Formula	Theory	Remark	Base-10 logarithm of the forward reaction rate constant in s⁻¹ at 200 °C	Base-10 logarithm of the forward reaction rate constant in s⁻¹ at 300 °C	Base-10 logarithm of the forward reaction rate constant in s⁻¹ at 400 °C
decomposition of adsorbed SiI$_3$OC(CH$_3$)(CHC(CH$_3$)(O)) to adsorbed SiI$_2$OC(CH$_3$)(CHC(CH$_3$)(O)) and an adsorbed iodine atom on the silicon-terminated (011) surface of IrSi (indexed with b < a < c)	harmonic transition-state theory on rev-vdW-DF2	this method missed its lab check on barriers; a lower, chelated state may have been missed; the barrier may be too low, as DFT didn't follow the whole path	9.5	10.2	10.6